When rhombohedral Al3 In5 Pt6 Si1 in R3, No. 146 is calculated with LDA (remark: doubtful: it includes the strain energy of another functional's geometry), the E_mix (ref. Pt6In8Si and Pt6Al8Si, both R-3) is 59.78 meV atom⁻¹.
We ran PBEsol on a (10-10) slab of rhombohedral Ag2 Al1 Ba1 in R-3m, No. 166 (film 7.9 angstroms in thickness) and found that its electronic DOS in a window of about ±0.2 eV centered on the Fermi energy is 0.619 states/eV per atom.
When Zr substituting for Ta in Ti3Ta2NbRu6 in P-3m1 (1 in 8) is calculated with PBEsol, the electronic DOS in a window of about ±0.4 eV centered on the Fermi energy is 1.005 states/eV per atom.
We ran AM05 on tetragonal Bi1 Se1 Y1 in P4/nmm, No. 129 (remark: doubtful: it includes the strain energy of another functional's geometry) and found that its formation enthalpy is -1.26 eV atom⁻¹.
We ran r2SCAN on Y3RhNi in P21/m and found that its lattice parameter a is 7.392 Å, its unit-cell edge length b is 3.973 Å, its lattice parameter c is 8.289 Å, its volumetric mass density is 6.180 g cm⁻³, its ⟨dNN⟩ is 2.799 Å and its conventional unit cell angle β is 109.0 deg.
When an O_F center (next to 1 Co) in trigonal Bi1 Co2 F9 in P321, No. 150 (1/27 substitution) is calculated with PBEsol (remark: not the ground state), the electronic DOS in a window of about ±0.4 eV centered on the Fermi energy is 0.582 states/eV per atom, the spin polarization near the Fermi level is -63.76 %, the net spin magnetization integrated over the cell is 22.08 μ_B and the largest atomic spin magnetic moment is 3.006 μ_B.
When a Li_Ag center in orthorhombic Ag1 Ga2 La1 Rh1 in Cmme, No. 67 (1/6 substitution) is calculated with HSE12, the electronic DOS in a window of about ±0.4 eV centered on the Fermi energy is 0.397 states/eV per atom.
We ran HSE12s on hexagonal Al3 Cu2 Y1 in P6/mmm, No. 191 and found that its electronic DOS in a window of about ±0.4 eV centered on the Fermi energy is 0.231 states/eV per atom.
We ran PBEsol on a neutral V_Pd center (site 2 of 5) in tetragonal Au1 Pd14 Zr1 in P4/mmm, No. 123 (relative to the pure elements, supercell of 32 atoms) and found that its formation energy is 1.19 eV.
We ran r2SCAN on a neutral V_Pt center (next to 4 Fe and 8 Ni) in tetragonal Fe3 Ni5 Pt4 in P-4m2, No. 115 (simulation box of 48 atoms) and found that its mean outward relaxation of the nearest neighbours around the defect is -0.073 Å and its greatest distance moved by any host atom is 0.183 Å.
We ran PBEsol on a (010) slab of monoclinic O3 Sn1 Ti1 in P21/m, No. 11 (film 3.7 angstroms in thickness) and found that its IP is 6.09 eV.
When tetragonal Ca1 Ga1 Zn3 in I4mm, No. 107 is calculated with SCAN+rVV10, the electronic DOS in a window of about ±0.2 eV centered on the Fermi energy is 0.384 states/eV per atom.